Computed values

[DD-PBE0 on HSE06 geometries] zinc-blende GaAs, (H_i–Si_Ga) defect complex, charge +1, spin 1/2, about C3v symmetry, nucleus: As with 1 H at 1.86 Å and 3 Ga at 2.43 Å, with the most spin (remark: this charge is never the stable one; the isotropic part lacks core polarization): isotropic ⁷⁵As hyperfine coupling a = 106 MHz, axial ⁷⁵As hyperfine coupling b (A∥ = a + 2b) = 179 MHz